First-principles data

AlIn2Sb3 in #119 | r2SCAN+rVV10 | lattice thermal conductivity along the most conductive direction at 300 K (BTE, r2SCAN): 13.62 W/(m·K)
ordered Mg0.5Zn0.5S in #115, temperature: 300 | r2SCAN+rVV10 | lattice thermal conductivity along the most conductive direction at 300 K (BTE, r2SCAN): 19.21 W/(m·K) | directionally averaged lattice thermal conductivity κl at 300 K for a monoisotopic composition (Peierls–Boltzmann equation, r2SCAN): 18.87 W/(m·K) | proportion of heat-carrying phonon scattering due to four-phonon interactions in an r2SCAN BTE calculation at 300 K: 10.0 % | κ-weighted median phonon MFP (r2SCAN, BTE, 300 K): 105.3 nm | r2SCAN phonon thermal conductivity in the a direction at 300 K from Boltzmann transport theory: 19.21 W/(m·K) | b-axis κl at T = 300 K obtained by solving the BTE with the r²SCAN functional: 19.21 W/(m·K)
SnAs in #194, temperature: 300 | r2SCAN+rVV10 (remark: without scattering by electrons) | lattice thermal conductivity along the most conductive direction at 300 K (BTE, r2SCAN): 22.47 W/(m·K) | directionally averaged lattice thermal conductivity κl at 300 K for a monoisotopic composition (Peierls–Boltzmann equation, r2SCAN): 16.79 W/(m·K) | r2SCAN phonon thermal conductivity in the a direction at 300 K from Boltzmann transport theory: 22.47 W/(m·K) | b-axis κl at T = 300 K obtained by solving the BTE with the r²SCAN functional: 22.47 W/(m·K) | phonon thermal conductivity along the c axis at 300 K from r2SCAN Boltzmann transport calculations: 2.46 W/(m·K)
In2Si2O7 in #12, temperature: 300 | DFT (r2SCAN) | lattice thermal conductivity along the most conductive direction at 300 K (BTE, r2SCAN): 10.94 W/(m·K) | directionally averaged lattice thermal conductivity κl at 300 K for a monoisotopic composition (Peierls–Boltzmann equation, r2SCAN): 9.39 W/(m·K) | proportion of heat-carrying phonon scattering due to four-phonon interactions in an r2SCAN BTE calculation at 300 K: 10.9 % | κ-weighted median phonon MFP (r2SCAN, BTE, 300 K): 57.0 nm | r2SCAN phonon thermal conductivity in the a direction at 300 K from Boltzmann transport theory: 9.11 W/(m·K) | b-axis κl at T = 300 K obtained by solving the BTE with the r²SCAN functional: 8.12 W/(m·K)
ZnCu2SiTe3S in #8 | DFT (r2SCAN) | lattice thermal conductivity along the most conductive direction at 300 K (BTE, r2SCAN): 6.51 W/(m·K)
Si8BC8P in #156 | r2SCAN+rVV10 | lattice thermal conductivity along the most conductive direction at 300 K (BTE, r2SCAN): 377.58 W/(m·K)
TaBO4 in #88, temperature: 300 | DFT (r2SCAN) | lattice thermal conductivity along the most conductive direction at 300 K (BTE, r2SCAN): 24.65 W/(m·K) | directionally averaged lattice thermal conductivity κl at 300 K for a monoisotopic composition (Peierls–Boltzmann equation, r2SCAN): 20.71 W/(m·K) | proportion of heat-carrying phonon scattering due to four-phonon interactions in an r2SCAN BTE calculation at 300 K: 2.1 % | κ-weighted median phonon MFP (r2SCAN, BTE, 300 K): 71.4 nm | r2SCAN phonon thermal conductivity in the a direction at 300 K from Boltzmann transport theory: 24.65 W/(m·K) | b-axis κl at T = 300 K obtained by solving the BTE with the r²SCAN functional: 24.65 W/(m·K)
K5InSe4 in Pmn21 | r2SCAN+rVV10 | lattice thermal conductivity along the most conductive direction at 300 K (BTE, r2SCAN): 0.90 W/(m·K)
Sr3BN3 in P4/mmm, temperature: 300 | DFT (r2SCAN) | lattice thermal conductivity along the most conductive direction at 300 K (BTE, r2SCAN): 5.53 W/(m·K) | directionally averaged lattice thermal conductivity κl at 300 K for a monoisotopic composition (Peierls–Boltzmann equation, r2SCAN): 4.81 W/(m·K) | proportion of heat-carrying phonon scattering due to four-phonon interactions in an r2SCAN BTE calculation at 300 K: 13.9 % | κ-weighted median phonon MFP (r2SCAN, BTE, 300 K): 16.0 nm | r2SCAN phonon thermal conductivity in the a direction at 300 K from Boltzmann transport theory: 5.53 W/(m·K) | b-axis κl at T = 300 K obtained by solving the BTE with the r²SCAN functional: 5.53 W/(m·K)
SnPd3O8 in #14, temperature: 300 | DFT (r2SCAN) | lattice thermal conductivity along the most conductive direction at 300 K (BTE, r2SCAN): 37.19 W/(m·K) | directionally averaged lattice thermal conductivity κl at 300 K for a monoisotopic composition (Peierls–Boltzmann equation, r2SCAN): 31.79 W/(m·K) | proportion of heat-carrying phonon scattering due to four-phonon interactions in an r2SCAN BTE calculation at 300 K: 4.2 % | κ-weighted median phonon MFP (r2SCAN, BTE, 300 K): 137.4 nm | r2SCAN phonon thermal conductivity in the a direction at 300 K from Boltzmann transport theory: 32.87 W/(m·K) | b-axis κl at T = 300 K obtained by solving the BTE with the r²SCAN functional: 26.94 W/(m·K)
BiInRbCs2As in #46, temperature: 300 | r2SCAN+rVV10 | lattice thermal conductivity along the most conductive direction at 300 K (BTE, r2SCAN): 0.48 W/(m·K) | directionally averaged lattice thermal conductivity κl at 300 K for a monoisotopic composition (Peierls–Boltzmann equation, r2SCAN): 0.35 W/(m·K) | proportion of heat-carrying phonon scattering due to four-phonon interactions in an r2SCAN BTE calculation at 300 K: 18.1 % | κ-weighted median phonon MFP (r2SCAN, BTE, 300 K): 11.0 nm | r2SCAN phonon thermal conductivity in the a direction at 300 K from Boltzmann transport theory: 0.48 W/(m·K) | b-axis κl at T = 300 K obtained by solving the BTE with the r²SCAN functional: 0.24 W/(m·K)
ZnGeTeO6 in #150 | DFT (r2SCAN) | lattice thermal conductivity along the most conductive direction at 300 K (BTE, r2SCAN): 7.72 W/(m·K)
zinc-blende Sn0.5Si0.5, temperature: 300 | DFT (r2SCAN) | lattice thermal conductivity along the most conductive direction at 300 K (BTE, r2SCAN): 81.52 W/(m·K) | directionally averaged lattice thermal conductivity κl at 300 K for a monoisotopic composition (Peierls–Boltzmann equation, r2SCAN): 106.04 W/(m·K) | proportion of heat-carrying phonon scattering due to four-phonon interactions in an r2SCAN BTE calculation at 300 K: 15.8 % | κ-weighted median phonon MFP (r2SCAN, BTE, 300 K): 757.7 nm | r2SCAN phonon thermal conductivity in the a direction at 300 K from Boltzmann transport theory: 81.52 W/(m·K) | b-axis κl at T = 300 K obtained by solving the BTE with the r²SCAN functional: 81.52 W/(m·K)
Co3Nb2MgSb3 in #44, temperature: 300 | DFT (r2SCAN) | lattice thermal conductivity along the most conductive direction at 300 K (BTE, r2SCAN): 14.78 W/(m·K) | directionally averaged lattice thermal conductivity κl at 300 K for a monoisotopic composition (Peierls–Boltzmann equation, r2SCAN): 13.40 W/(m·K) | proportion of heat-carrying phonon scattering due to four-phonon interactions in an r2SCAN BTE calculation at 300 K: 2.8 % | κ-weighted median phonon MFP (r2SCAN, BTE, 300 K): 62.6 nm | r2SCAN phonon thermal conductivity in the a direction at 300 K from Boltzmann transport theory: 13.59 W/(m·K) | b-axis κl at T = 300 K obtained by solving the BTE with the r²SCAN functional: 11.43 W/(m·K)
ordered Mg0.5Zn0.5O in #156, temperature: 300 | DFT (r2SCAN) | lattice thermal conductivity along the most conductive direction at 300 K (BTE, r2SCAN): 49.94 W/(m·K) | directionally averaged lattice thermal conductivity κl at 300 K for a monoisotopic composition (Peierls–Boltzmann equation, r2SCAN): 48.93 W/(m·K) | proportion of heat-carrying phonon scattering due to four-phonon interactions in an r2SCAN BTE calculation at 300 K: 6.7 % | κ-weighted median phonon MFP (r2SCAN, BTE, 300 K): 75.7 nm | r2SCAN phonon thermal conductivity in the a direction at 300 K from Boltzmann transport theory: 49.94 W/(m·K) | b-axis κl at T = 300 K obtained by solving the BTE with the r²SCAN functional: 49.94 W/(m·K)
La2Hf2O5S2 in I4/mmm | DFT (r2SCAN) | lattice thermal conductivity along the most conductive direction at 300 K (BTE, r2SCAN): 11.90 W/(m·K)